With r2SCAN meta-GGA, we obtain for a freestanding 0.45-nm-diameter nanowire oriented along the [111] direction of rhodium silicide (space group P213) (10 atoms per unit cell, composition Rh5Si5) (remark: partly reconstructed from the ideal cut) a density of states at the Fermi level of 0.370 states/(eV atom).